Compound & Space group & Theory & Result \\
\hline
olivine-type LiMgO$_{4}$P & - & r2SCAN & bulk modulus B 97 GPa \\
perovskite BaZrS3 & Pnma & G0W0 from r2SCAN (with r2SCAN's spin-orbit coupling added) & theoretical direct bandgap E$_{g}$,dir (G0W0 with SOC) 2.04 eV; theoretical E$_{g}$,dir − E$_{g}$ (G0W0+SOC) 0.00 eV \\